Simulation summary

crystal	space group	method	result
Na2PdP2O7	C2/c	r2SCAN meta-GGA	me* along c 2.6 m₀; electron effective mass along [010] 9.6 m₀
TiPd2Pt	Amm2	r2SCAN meta-GGA	ωp 2.45 eV; Fermi velocity vF (rms) 3.41 ×10⁵ m/s; product of electrical resistivity ρ and carrier mean free path λ 36.1 ×10⁻¹⁶ Ω m²; smallest principal plasma frequency 2.40 eV; maximum plasma frequency 2.54 eV; ρ0λ along the best axis 30.3 ×10⁻¹⁶ Ω m²
Cs4Fe2O5	C2/c	r2SCAN+U	electric field gradient Vzz at Fe 6.83 ×10²¹ V/m²; asymmetry parameter η of the Fe EFG tensor 0.96
LiSnSbCl6	P312	r2SCAN+rVV10	average Bader volume of Li 3.7 Å^3; average Bader volume of Sn 22.3 Å^3; average Bader volume of Sb 18.5 Å^3; average Bader volume of Cl 31.5 Å^3